- Cu3Al (Pmmn), -1% biaxial strain in the (001) plane: LDA computed band gap 0.00 eV
- SnC (P6_3mc), biaxially strained by +2% in the (0001) plane: HSE06@PBE computed band gap 1.33 eV
- Li3As (Fm-3m): GW (G0W0 from PBE) computed smallest direct gap 3.228 eV
- InBAsSb (R3m): PET-MAD-S 1.6 (machine-learned potential) formation energy 0.10 eV/atom
- antifluorite PbMg2: LDA shear modulus (Hill average) 25.32 GPa, Young's modulus (Hill average) 63.36 GPa, elastic constant C11 71.17 GPa, elastic constant C12 28.03 GPa, elastic constant C44 28.18 GPa, Poisson's ratio (Hill average) 0.251; vs experimental value: shear modulus = 28.4 GPa (Voigt average from measured stiffnesses), Young's modulus = 68.2 GPa, C11 = 71.7 GPa, C12 = 22.1 GPa, C44 = 30.9 GPa, Poisson's ratio = 0.21
- A15 V3Ge: r²SCAN density of states within about 0.2 eV of the Fermi level 1.336 states/eV per atom
- ordered Ge1.5Si1.5N4 (Pm), biaxially strained by -1% in the (100) plane: LDA (remark: doubtful) hole mass (harmonic mean over directions) 1.545 m_e
- In4P2NSb (R3m), +1% biaxial strain in the (0001) plane: r²SCAN volume 25.5 Å³/atom
- SnTi2Ba3O9 (P4/mmm), P = 4 GPa: GGA-PBE volume 13.2 Å³/atom
- Ge2Bi2Te5 (Cm), biaxially strained by +0.8% in the (001) plane: GGA-PBE volume 34.0 Å³/atom
- PbCsFBr2 (P4/mmm), [110] axis strained by -2.25%, remaining dimensions unchanged: rev-vdW-DF2 mean electron effective mass 0.24 m_e
- SnGe2N4 (Imma), +2% biaxial strain in the (001) plane: LDA hole mass (harmonic mean over directions) 0.731 m_e
- Ge2SiC (P-6m2), P = 2 GPa: HSE03 computed band gap 0.00 eV
- TaAlBa2O6 (Fm-3m): GGA-PBEsol (remark: doubtful) hole mass (harmonic mean over directions) 1.129 m_e
- ordered In0.5Ga0.5As (R-3m), lattice fixed to that of InGaP2: r²SCAN density of states within about 0.2 eV of the Fermi level 0.483 states/eV per atom, mean Fermi velocity 7.984 10⁵ m/s
- Cd6S3SeTe2 (P3m1), +4.5% biaxial strain in the (0001) plane, other dimensions held: AM05 (remark: doubtful: the gap is so narrow that the bands may be crossed or inverted) computed smallest direct gap 0.132 eV